Computed values

formula, system, method, remark, result
adsorbed zinc cluster of 6 atoms on clean RuAl(110), most favorable lying-down configuration, DFT-PBEsol, -, "minimum Zn-Zn interatomic distance in the cluster 2.58 Å; distance to the nearest surface Ru atom 2.43 Å; Σq_Bader over the cluster atoms 0.35 e; cluster net spin magnetic moment from Hirshfeld analysis 0.0 μ_B; E_adh, frozen free-cluster reference (positive = bound) 11.51 eV"
a 6-atom Zn cluster on bare RuO2(110), lowest heaped or upright form, DFT-PBEsol, the slab's magnetism may be an artefact, "minimum Zn-Zn interatomic distance in the cluster 2.37 Å; distance to the nearest surface O atom 1.88 Å; Σq_Bader over the cluster atoms 2.44 e; cluster net spin magnetic moment from Hirshfeld analysis 0.0 μ_B; E_adh, frozen free-cluster reference (positive = bound) 7.88 eV"